near-interface O interstitial in the o-Hf0.5Zr0.5O2(100)/a-SiO2 stack (0.5 Å inward from interface 2 in amorphous SiO2, bonded to 1 O + 1 Zr at q = 0 and to 1 Hf + 1 Si + 1 Zr at q = -2) was studied in TASK (remark: one site in one model; the same calculation in HSE06 missed its lab check), where its ε(0/-2) above the valence band of orthorhombic-phase Hf0.5Zr0.5O2 equals 1.06 eV.
Within HSE06 on r2SCAN geometries, a Zn atom (neighbours O at 1.85, 1.90 and 1.95 Å; nearest metal Zn at 2.87 Å; 2.6 Å from the defect) at an O vacancy (charge +2; the missing O was bonded to 2 Ga and 2 Zn; nearest metals Zn at 2.1 Å, Ga at 2.2 Å, Ga at 2.5 Å, Zn at 2.6 Å and Zn at 3.1 Å) in amorphous oxide of Ga and Zn in the atomic ratio 1:2 (remark: such values missed their lab check; a learned potential made the glass; includes a lasting rearrangement of the glass) is found to have a nuclear quadrupole coupling constant C_Q of ⁶⁷Zn of 51.6 MHz and a quadrupole asymmetry parameter η of 0.71.
A C atom (bonded to 3 H and Si; one of 3 alike) of intact adsorbed SiMe3(OMe) on clean (-111) face of ZrO2 in the monoclinic phase (surface coverage 0.75 nm⁻²) was studied in r2SCAN ΔSCF on r2SCAN+rVV10 geometries (remark: its lab check passed, but had no case like this; at best metastable, as a reacted form is lower), where its C 1s binding energy (referenced to the vacuum level of the adsorbate-free surface, calibrated to one measured line) equals 290.07 eV.
Within r2SCAN+rVV10, the reaction Si2H5* + H* → SiH2* + SiH4(g) (elimination from an adsorbed fragment; the group's SiH3 leaves with the other site's H) at two bonded surface atoms (Ge-Si2H5 and Ge-H) on H-terminated Ge(110) except at the reaction site (periodic surface cell, 1.36 nm²) is found to have a ΔE_ZPE of activation of -0.09 eV.
Within ωB97M-V//ωB97X-D3(BJ), the gas-phase dissociative electron attachment e⁻ + Hf(NMe2)3(SMe) → Hf(NMe2)3⁻ + SMe (remark: not checked against measurements) is found to have an E_th (thermochemical, 0 K) of 4.03 eV.
the elementary step Al(CH3)3F* + RuF4* → Al(CH3)2F* + Ru(CH3)F4* on Al/Ru-terminated RuAl(110) was studied in rev-vdW-DF2 (remark: this method missed its lab check; a bond is so stretched that an adsorbate may be little more than its pieces; the path may not begin at the reactant's pose; further bonds break past the saddle), where its activation barrier with respect to the separately adsorbed reactants equals 1.01 eV.
Ta substituting for Al at the Σ9 (221)[1-10] symmetric tilt grain boundary in CsCl-type NiAl (substituting for Al 2.7 Å from the boundary plane, one solute atom per 0.74 nm²) was studied in r²SCAN (remark: not checked against measurements), where its E_seg relative to a substitutional site in bulk NiAl (negative if bound) equals -0.74 eV.
A potassium interstitial in B-Nb2O5 was studied in r²SCAN, where its closest potassium–oxygen distance, charge state +1 equals 2.23 Å.
Within HSE06-D3(BJ)//r2SCAN+rVV10 with a ωB97M-V cluster correction, the etch step (*Si)2(*SiI)SiI + HF(g) → (*Si)2(*SiI)SiF + HI(g) (HF replacing I) on Si(100)-(2×1), with one I on each dimer atom (1.18 nm² cell) (remark: not checked against measurements; includes the strain of a crowded layer) is found to have an E_ads of the reactant (negative if bound) of -0.19 eV, a net energy change from isolated reactants to isolated products of -0.16 eV, an adsorbed product complex energy with respect to the isolated reactants of -0.52 eV and a desorption energy E_des of the volatile product of 0.36 eV.
A defect pair of substitutional phosphorus on the nitrogen site and a hydrogen interstitial in wurtzite GaN (spin state with total moment 1 μB for defect charge 0 and 0 μB for defect charge -1, metastable form of the defect at charge -1) was studied in HSE06 (remark: one charge is never the lowest (negative U); such energies were too low in their lab check), where its vertical photoionization energy for electron emission from charge state -1 equals 1.85 eV and its E_em for hole capture at q = -1 (vertical, if radiative) equals 1.36 eV.
An O atom (bonded to 3 In and 1 Ga; 2.81 Å from the defect) at an O vacancy holding one H (charge -1; as H on metal; the missing O was bonded to 3 In; nearest metals In at 2.0 Å, In at 2.1 Å, In at 2.3 Å, In at 3.1 Å and In at 3.3 Å) in amorphous In-Ga-Zn oxide (In:Ga:Zn = 4:1:1) was studied in r²SCAN (remark: not checked against measurements; a learned potential made the glass; metals trap two of the electrons, and in HSE06 such forms are almost never as stable as charge +1; includes a lasting rearrangement of the glass; without the cell's charged background, about 0.2 eV higher per unit of positive charge; with the core hole its sign may differ), where its initial-state contribution to the O 1s binding energy shift from the average over O atoms in the defect-free film equals 0.53 eV and its initial-state contribution to the O 1s binding energy shift, referenced to the same atom with no defect present equals 0.02 eV.
A C atom (bonded to 3 H and O) of intact adsorbed MeOH on bare β-Ga2O3(010) (coverage 0.73 per nm²) was studied in HSE06 ΔSCF on r2SCAN+rVV10 geometries (remark: not checked against measurements; the surface is metastable, as it has a lower form), where its C 1s ΔBE vs. C bonded to 3 H and O in MeOH gas equals 0.16 eV.
layered hexagonal (held flat) AlN with Sr on 8.33% of the cation sites and Ge on 8.33% of the cation sites (stress-free, one quasi-random Al40Sr4Ge4N48 cell) was studied in r2SCAN+rVV10, where its mean net Bader charge of Al equals 2.51 e, its mean net Bader charge of Sr equals 1.36 e, its mean net Bader charge of Ge equals 2.10 e and its mean net Bader charge of N equals -2.38 e.
A Si dangling bond (backed by three Si, a centre of the Pb family) near the interface of SiO2/Si(001) interface (0.9 Å into the Si from interface 1, total charge 0, reaction: Si-F + H2O → Si-OH + HF) was studied in r²SCAN (remark: one path at one site in one model; not checked against measurements), where its transition-state energy relative to the isolated neutral passivated site and gas-phase H2O equals 1.09 eV.
aqueous [Pb(C2H4NO2)2] (distorted seesaw, singlet, ligand bound by 2 amine N and 2 carboxyl O; ligand, in any protonation state: glycinate) was studied in ωB97M-V/SMD//B3LYP-D4 with no outer waters, where its HOMO energy equals -9.596 eV, its LUMO energy (may be a diffuse state) equals 0.779 eV, its solvation energy ΔE_solv in implicit solvent equals -221.5 kJ mol⁻¹ and its dipole magnitude equals 5.09 D.
Within harmonic transition-state theory on r2SCAN+rVV10//rev-vdW-DF2, ScBr2* → ScBr* + Br* on the Sc/Si-terminated ScSi(010) surface (lattice constants c < a < b) (remark: the same calculation in rev-vdW-DF2 missed its lab check on barriers) is found to have a log10(k_f/s⁻¹) at 200 °C of -0.5, a log10(k_f/s⁻¹) at 300 °C of 1.7, a log10(k_f/s⁻¹) at 400 °C of 3.4 and a log10 of the reverse rate constant in s⁻¹ at 300 °C, per site at unit coverages of 8.3.